crystal & symmetry & system & functional & remark & result \\
\hline
Mn$_{2}$Fe$_{10}$CoNi & Amm2, #38 & - & SOGGA & doubtful & electronic density of states near the Fermi level (within about 0.4 eV) 1.244 states/eV per atom; spin polarisation in the vicinity of the Fermi level 1.59 %; maximum local spin moment 2.240 μB \\
SrNi2Si2 & I4/mmm & - & hybrid DFT (HSE06) & - & electronic density of states near the Fermi level (within about 0.4 eV) 0.445 states/eV per atom \\
ScNi4Ga & F-43m & Mn substituting for Ni, 1 in 16 & hybrid DFT (HSE06) & - & electronic density of states near the Fermi level (within about 0.4 eV) 0.399 states/eV per atom; spin polarisation in the vicinity of the Fermi level 5.88 %; cell spin magnetic moment 9.516 μB; maximum local spin moment 3.834 μB \\
TaPt$_{14}$Cu & P4/mmm, #123 & Al$_{Pt}$ (site 5 of 5), with 7.14% aluminum & DFT (PBEsol) & - & electronic density of states near the Fermi level (within about 0.4 eV) 0.840 states/eV per atom \\
Pd$_{6}$Au$_{5}$In & Immm, #71 & - & DFT (r2SCAN) & - & electronic density of states near the Fermi level (within about 0.4 eV) 0.416 states/eV per atom \\
Ni$_{5}$CuGe$_{2}$ & Pbam, #55 & - & r²SCAN+SOC & - & electronic density of states near the Fermi level (within about 0.4 eV) 0.494 states/eV per atom \\
La$_{2}$Cu$_{4}$As$_{3}$ & I$\bar{4}$m2, #119 & - & DFT (PBEsol) & - & electronic density of states near the Fermi level (within about 0.4 eV) 0.476 states/eV per atom \\
Zr$_{2}$V$_{3}$Ir & R$\bar{3}$m, #166 & - & DFT (r2SCAN) & doubtful: the average over energy may be far from the value at the Fermi level itself, and can even change the other way & electronic density of states near the Fermi level (within about 0.4 eV) 0.766 states/eV per atom \\
B19 TiPd & - & - & DFT (PBEsol) & - & electronic density of states near the Fermi level (within about 0.4 eV) 1.177 states/eV per atom \\
MnAl & P4/mmm, #123 & Ni$_{Mn}$, with 25% nickel & OFR2 & - & electronic density of states near the Fermi level (within about 0.4 eV) 0.756 states/eV per atom; spin polarisation in the vicinity of the Fermi level -55.99 %; cell spin magnetic moment 5.067 μB; maximum local spin moment 1.786 μB \\
CrB-type WB & - & Re$_{W}$, on 1 of 14 sublattice sites & r²SCAN+SOC & - & electronic density of states near the Fermi level (within about 0.4 eV) 0.363 states/eV per atom \\
VIr$_{3}$ & Pm$\bar{3}$m, #221 & Fe$_{Ir}$, with 16.7% iron & DFT (PBEsol) & - & electronic density of states near the Fermi level (within about 0.4 eV) 0.744 states/eV per atom; spin polarisation in the vicinity of the Fermi level -21.72 %; cell spin magnetic moment 0.931 μB; maximum local spin moment 1.291 μB \\
Sc$_{3}$Ru$_{2}$Pt & P$\bar{3}$m1, #164 & neutral V$_{Pt}$, supercell of 36 atoms & r²SCAN+SOC & - & electronic density of states near the Fermi level (within about 0.4 eV) 0.479 states/eV per atom \\
Pd$_{9}$Sn$_{2}$Bi & P4/mmm, #123 & Cd$_{Sn}$, with 25% cadmium & DFT (PBEsol) & doubtful: the average over energy may be far from the value at the Fermi level itself, and can even change the other way & electronic density of states near the Fermi level (within about 0.4 eV) 0.441 states/eV per atom \\
ordered CaPd$_{2}$Ge$_{1.5}$Si$_{0.5}$ & C222, #21 & - & DFT (r2SCAN) & - & electronic density of states near the Fermi level (within about 0.4 eV) 0.429 states/eV per atom \\
Nb$_{7}$C$_{3}$N$_{4}$ & P$\bar{6}$m2, #187 & - & DFT (PBEsol) & - & electronic density of states near the Fermi level (within about 0.4 eV) 0.452 states/eV per atom; G$_{H}$ 185.8 GPa; Young's modulus E in the Hill approximation 465.5 GPa; c$_{11}$ 551.4 GPa; c$_{12}$ 207.9 GPa; c$_{13}$ 128.8 GPa \\